Simulation summary

- monoclinic Lu4Ni2PbGe4 (space group C2/m), (100) face, non-spin-polarized: r²SCAN surface energy 1.01 J/m²
- tetragonal TbAg8Al4 (space group I4/mmm), (112) face: r²SCAN surface energy 0.91 J/m²
- tetragonal Ti7RuAl24 (space group P4/mmm), (100) face: r²SCAN surface energy 1.88 J/m²
- gamma-ZrNiH3, (010) face, non-spin-polarized: r²SCAN surface energy 1.27 J/m²
- rhombohedral Fe4RhAl2 (space group R-3m), (10-17) face: r²SCAN surface energy 2.13 J/m²
- tetragonal La2Pt3GaSi4 (space group P-4m2), (100) face: r²SCAN surface energy 1.24 J/m²
- orthorhombic CaGd2BeO5 (space group Pna2_1), (210) face: r²SCAN surface energy 1.39 J/m²
- trigonal BaRu2O6 (space group P-31m), (2-1-12) face: r²SCAN surface energy 0.80 J/m²
- Ca6Sn2NF (space group Fm-3m), (111) surface: r²SCAN surface energy 0.74 J/m²
- cubic Ni20Ga3B6 (space group Fm-3m), (111) face, non-spin-polarized: RPBE surface energy 1.71 J/m²
- tetragonal MnCo4Ga5 (space group P4/mmm), (100) face: r²SCAN surface energy 1.99 J/m²
- tetragonal In2SnTe (space group P4/nmm), (001) face: r²SCAN surface energy 0.16 J/m²
- MgCu2-type ZrW2, (111) face: r²SCAN surface energy 3.25 J/m²
- tetragonal Ba4Mg(CN2)4F2 (space group I-4), (110) face: r²SCAN (remark: may be polar) surface energy 1.01 J/m²
- tetragonal Li2BaTe2 (space group I4/mmm), (102) face: r²SCAN surface energy 0.36 J/m²
- orthorhombic Ba2SrPd (space group Immm), (001) face: r²SCAN surface energy 0.24 J/m²
- trigonal GeSi3O8 (space group P3_221), (02-21) face: r²SCAN surface energy 1.60 J/m²
- tetragonal Sn4Se4Br (space group I4/m), (310) face: RPBE surface energy 0.02 J/m²
- tetragonal Mg2Zn3SeS4 (space group I-4m2), (101) face: r2SCAN+rVV10 surface energy 0.77 J/m²
- monoclinic Ca2Co3O8 (space group C2/m), (110) face, non-spin-polarized: r²SCAN surface energy 1.07 J/m²
- Sc3TiO (space group Pm-3m), (310) surface: r2SCAN+rVV10 surface energy 1.70 J/m²
- tetragonal W2Mo3 (space group I4/mmm), (112) face: r²SCAN surface energy 3.47 J/m²
- orthorhombic Cu2GeSe2S (space group Imm2), (101) face: r²SCAN surface energy 0.30 J/m²
- Hf3Rh4Si4 (space group Immm), (114) surface: r²SCAN surface energy 2.18 J/m²